Calculated properties

At the PBEsol level, a (111)-oriented Cu3Au-type MnPt3 surface (15.6 Å thick layer) shows an average nearest-neighbor distance ⟨d_NN⟩ of 2.716 Å, a vertical distance between the film's topmost and bottommost nuclei of 13.46 Å and a shortest nearest-neighbor distance of 2.684 Å.

According to r²SCAN, the (11-20) surface of PbSnSSe (space group P3m1) (4.1 Å film) has an electron affinity of 3.36 eV.

At the r²SCAN level, the (100) surface of WTiO4 (space group Pmn21) (4.3 Å film) shows a work function Φ of 4.25 eV.

At the PBE level, Al2CS (space group R3m, no. 160) shows a V/N of 15.7 Å³ per atom.

At the PBE level, a (10-10) slab of RhCo intermetallic (space group R-3m, no. 166) (5.3 Å thick layer) shows a specific surface energy of 2.17 J/m^2.

At the SevenNet-0+D3(BJ) (machine-learned potential) level, GeLi4OS3 (space group Cmc2_1, no. 36) shows a V/N of 15.7 Å³ per atom.

At the LDA level, HfTiSe2Te2 (space group P3m1) (remark: doubtful) shows a N(E) within ~0.4 eV of E_F of 0.327 states/eV per atom.

At the r²SCAN level, a sheet of Bi3SbTe6 (space group Cm) (2 layers) shows a calculated lowest direct bandgap of 0.711 eV.